the product complex of the gas-phase ligand exchange MgCp2 + AlCl3 → MgCpCl + AlCpCl2, singlet
functional: PW6B95-D3(BJ)//ωB97X-D3(BJ)
remark: not checked against measurements
298 K enthalpy referenced to the isolated reactants: -145.4 kJ mol⁻¹

reactant complex of the gas-phase oxidative addition NbCp(CO)3 + SiH2Cl2 → NbH(SiHCl2)Cp(CO)3, multiplicity: singlet
functional: PW6B95-D3(BJ)//ωB97X-D3(BJ)
remark: not checked against measurements
298 K enthalpy referenced to the isolated reactants: -63.8 kJ mol⁻¹

reactant complex (RC) of the oxidative addition Mo(C6H6)(CO)2(g) + SiH2Cl2(g) → Mo(SiH2Cl)(C6H6)Cl(CO)2(g), multiplicity: singlet
functional: r2SCAN-D4//ωB97X-D3(BJ)
remark: not checked against measurements
298 K enthalpy referenced to the isolated reactants: -166.5 kJ mol⁻¹

pre-reaction complex of the gas-phase ligand exchange MoH(O)2Cl + AlH3 → MoH2(O)2 + AlH2Cl, multiplicity: singlet
functional: PBE0-D3(BJ)//ωB97X-D3(BJ)
remark: not checked against measurements
298 K enthalpy referenced to the isolated reactants: -102.9 kJ mol⁻¹

the reactant complex of the gas-phase protolysis GaF3 + (CH3)3CNH2 → Ga((CH3)3CNH)F2 + HF, singlet
functional: PW6B95-D3(BJ)//ωB97X-D3(BJ)
remark: not checked against measurements
298 K enthalpy referenced to the isolated reactants: -176.5 kJ mol⁻¹

reactant complex of the gas-phase reaction Hf(CH3O)(MeCp)2(CH3) + B(OH)(OSiH3)2 → Hf(OB(OSiH3)2)(CH3O)(MeCp)2 + CH4, singlet; second reactant: a molecular model of boron's hydroxyl; surface modeled: silica
functional: r2SCAN-D4//ωB97X-D3(BJ)
remark: not checked against measurements
298 K enthalpy referenced to the isolated reactants: -61.8 kJ mol⁻¹

reactant complex of the gas-phase oxidative addition Rh(EtCp)(CO) + CH3CH2I → Rh(C2H5)(EtCp)I(CO), multiplicity: singlet
functional: PBE0-D3(BJ)//ωB97X-D3(BJ)
remark: not checked against measurements
298 K enthalpy referenced to the isolated reactants: -124.7 kJ mol⁻¹

the reactant complex of the gas-phase protolysis HfF4 + CH3SH → Hf(CH3S)F3 + HF, singlet
functional: ωB97M-V//ωB97X-D3(BJ)
remark: not checked against measurements
298 K enthalpy referenced to the isolated reactants: -59.0 kJ mol⁻¹

intermediate complex in the ligand exchange NbI5 + BCl3 → NbClI4 + BCl2I in the gas phase, total spin 0, having both the existing and the new bonds
functional: PW6B95-D3(BJ)//ωB97X-D3(BJ)
remark: not checked against measurements
298 K enthalpy referenced to the isolated reactants: 1.2 kJ mol⁻¹

reactant complex (RC) of the oxidative addition NiCl2(g) + H2S(g) → NiH(SH)Cl2(g), triplet spin state
functional: ωB97M-V//ωB97X-D3(BJ)
remark: not checked against measurements
298 K enthalpy referenced to the isolated reactants: -69.4 kJ mol⁻¹

reactant complex of the gas-phase abstraction Pt(acac)2 + NH2 → Pt(CH3C(O)CHC(CH2)O)(acac) + NH3, doublet; acac: acetylacetonate
functional: r2SCAN-D4//ωB97X-D3(BJ)
remark: not checked against measurements
298 K enthalpy referenced to the isolated reactants: -15.5 kJ mol⁻¹

gas-phase CrO2Cl2 + AlI3 ligand-exchange product complex before dissociation into CrO2ClI and AlClI2, multiplicity: singlet
functional: ωB97M-V//ωB97X-D3(BJ)
remark: not checked against measurements
298 K enthalpy referenced to the isolated reactants: -89.3 kJ mol⁻¹